Calculated properties

| formula | space group | system | functional | result | expt. |
|---|---|---|---|---|---|
| orthorhombic Ca4TeSeF4 | Cmmm, #65 | under biaxial strain of +3% in the (001) plane | optPBE-vdW | lowest optical phonon at the zone centre (negative if imaginary) 46.17 cm⁻¹ | - |
| AgAuCl4 | C2/c | +1% biaxial strain in the (001) plane | r2SCAN+D3(BJ) | lowest optical phonon at the zone centre (negative if imaginary) 25.38 cm⁻¹ | - |
| rhombohedral Ga5N2As3 | R3m, #160 | pressurized to 12 GPa | r²SCAN | lowest optical phonon at the zone centre (negative if imaginary) 40.49 cm⁻¹ | - |
| trigonal LaScNi2Sn2 | P-3m1, #164 | pressurized to 3 GPa | HISS | lowest optical phonon at the zone centre (negative if imaginary) 99.56 cm⁻¹ | - |
| InGaAl3N5 | R3m | -1.5% biaxial strain in the (0001) plane | r²SCAN | lowest optical phonon at the zone centre (negative if imaginary) 75.15 cm⁻¹; mean lattice thermal conductivity at 300 K 93.29 W/(m K); lattice thermal conductivity across the c axis at 300 K 122.6 W/(m K); mean lattice thermal conductivity at 300 K with a single isotope of each element 96.35 W/(m K) | - |
| tetragonal PdCuZn | I4mm, #107 | in the unit cell of PdAuZn | r²SCAN | lowest optical phonon at the zone centre (negative if imaginary) 106.4 cm⁻¹ | - |
| monoclinic NiTi | P21/m, #11 | +3.6% shear, axes [100] and [010] | PET-OMat-S (machine-learned potential) | lowest optical phonon at the zone centre (negative if imaginary) 147.2 cm⁻¹ | - |
| hexagonal HfCuAl | P-6m2, #187 | - | SevenNet-l3i5 (machine-learned potential) | lowest optical phonon at the zone centre (negative if imaginary) 104.1 cm⁻¹ | - |
| YCuMnGe2 | I-4m2 | +1.5% uniaxial strain along [110] | r²SCAN | lowest optical phonon at the zone centre (negative if imaginary) 88.03 cm⁻¹ | - |
| Ru | - | under uniaxial strain of +3% in the [11-20] direction, other dimensions fixed | GFN1-xTB (tight binding) | lowest optical phonon at the zone centre (negative if imaginary) 146.2 cm⁻¹ | - |
| cubic RuZn6 | Fm-3m, #225 | - | GGA-PBEsol | lowest optical phonon at the zone centre (negative if imaginary) 69.49 cm⁻¹; electron-phonon coupling constant λ 0.382; electrons' mean free path at 300 K 5.391 nm | - |
| orthorhombic CaScZn4 | Pmmm, #47 | +2% biaxial strain in (001), no Poisson relaxation | GGA-PBEsol | lowest optical phonon at the zone centre (negative if imaginary) 84.69 cm⁻¹ | - |
| rhombohedral Ba2Rh2Si | R-3m, #166 | - | GGA-PBEsol | lowest optical phonon at the zone centre (negative if imaginary) 36.42 cm⁻¹ | - |
| BaCuScSe3 | P21/m | - | r²SCAN | lowest optical phonon at the zone centre (negative if imaginary) 49.52 cm⁻¹; mean lattice thermal conductivity at 300 K 1.846 W/(m K); mean lattice thermal conductivity at 300 K with a single isotope of each element 1.856 W/(m K) | - |
| cubic Ba2AgAs | Fm-3m, #225 | - | GGA-PBEsol | lowest optical phonon at the zone centre (negative if imaginary) 71.68 cm⁻¹; birefringence (extraordinary less ordinary index) 0.000 | - |
| triclinic NaHHfF6 | P1, #1 | - | GGA-PBEsol | lowest optical phonon at the zone centre (negative if imaginary) 69.78 cm⁻¹; mean electronic relative permittivity 2.029; long-wavelength refractive index (mean over directions) 1.425 | - |
| monoclinic Ca2AlGaSb2O10 | C2, #5 | - | MACE-MPA-0 (machine-learned potential) | lowest optical phonon at the zone centre (negative if imaginary) 63.29 cm⁻¹ | - |
| orthorhombic Ta4Nb4MnFe | Cmmm, #65 | +0.8% strain applied along the [010] axis | MACE-MPA-0 (machine-learned potential) | lowest optical phonon at the zone centre (negative if imaginary) 68.78 cm⁻¹ | - |
| NaCl-type SrO | - | -1.6% strain applied along the [111] axis | r²SCAN | lowest optical phonon at the zone centre (negative if imaginary) 216.9 cm⁻¹; mean electronic relative permittivity 3.522; long-wavelength refractive index (mean over directions) 1.877; birefringence (extraordinary less ordinary index) -0.007 | unstrained SrO (Fm-3m): refractive index 1.871 (at 589 nm); unstrained SrO (rocksalt, Fm-3m): electronic permittivity 3.46 |
| La4N2Te3 | C2/c | on the lattice of La4N2Se3 | PET-OMAD-S (machine-learned potential) | lowest optical phonon at the zone centre (negative if imaginary) 44.48 cm⁻¹ | - |
| AuCuGa2O4 | P-6m2 | - | GGA-PBEsol | lowest optical phonon at the zone centre (negative if imaginary) 50.14 cm⁻¹ | - |
| orthorhombic HfTaW2Si2 | Fmm2, #42 | - | r²SCAN | lowest optical phonon at the zone centre (negative if imaginary) 90.38 cm⁻¹ | - |
| rhombohedral Sr2TlIO6 | R3, #146 | - | GGA-PBEsol | lowest optical phonon at the zone centre (negative if imaginary) 60.62 cm⁻¹; mean electronic relative permittivity 4.273; long-wavelength refractive index (mean over directions) 2.067; birefringence (extraordinary less ordinary index) -0.031 | - |
| Ba4BiSb3O10 | P1 | - | GGA-PBEsol | lowest optical phonon at the zone centre (negative if imaginary) 37.66 cm⁻¹; mean electronic relative permittivity 5.222; long-wavelength refractive index (mean over directions) 2.285 | - |